Computed values

Crystal; Symmetry; System; Functional; Remark; Result
dimerized (100) surface of Si0.5Ge0.5 with (2×1) periodicity and one hydrogen atom adsorbed on each dimer atom; -; "surface Ge atom (bonded to 2 H and 2 Si; 0.1 Å above the adsorbate-free surface's top heavy atom) beside intact adsorbed NH, at a coverage of 0.82/nm²"; r2SCAN ΔSCF on r2SCAN+rVV10 geometries; "one random arrangement of the alloy; a 3p hole stands in for the 3d one; at best metastable, as a reacted form is lower; a bond of the surface opens"; "Ge 3d5/2 core ionization energy (relative to the vacuum level of the surface with no adsorbate, calibrated using one experimental peak) 34.09 eV; Ge 3d5/2 binding energy shift relative to the substrate peak 0.45 eV; Ge 3d5/2 core-level shift excluding final-state screening, relative to the same line of the substrate 0.00 eV; ΔBE_final(Ge 3d5/2) vs. substrate peak 0.45 eV"
4H-silicon carbide; -; C-site K, 4H structure, defect on C_h with net charge +1 and 2 unpaired electrons, carrier scattering not included, 1e20 defects per cm³; r2SCAN + T-matrix and Boltzmann transport; "this method missed its lab check on dopants that give free carriers; the defect's scattering is probably a little low; leaves out scattering by the defect's spin or reorientation"; "phonon thermal conductivity normal to the c-axis at 300 K 181 W/(m·K); κph(300 K) along c 157 W/(m·K)"
tungsten semicarbide; P-31m, No. 162; C-site Cd, lowest of the nonequivalent sites, elemental-reference or zero-vacancy-energy bounds for the rich limits, equilibrium with other compounds disregarded; optB86b-vdW on r2SCAN geometries; not checked against measurements; "solution energy of Cd under W-rich conditions, relative to bulk Cd 6.79 eV; solution energy of Cd under C-rich conditions, relative to bulk Cd 6.95 eV"
beta-silicon nitride; -; Si-site vanadium, charge state +1, free-carrier scattering neglected, defect concentration 1 × 10²⁰ cm⁻³; HSE06 (partly with r2SCAN force constants) + T-matrix and Boltzmann transport; "the same calculation in r2SCAN missed its lab check on dopants that give free carriers; the defect's scattering is probably a little low; this method makes the pure crystal's conductivity far too high"; "phonon thermal conductivity normal to the c-axis at 300 K 94.0 W/(m·K); κph(300 K) along c 186 W/(m·K)"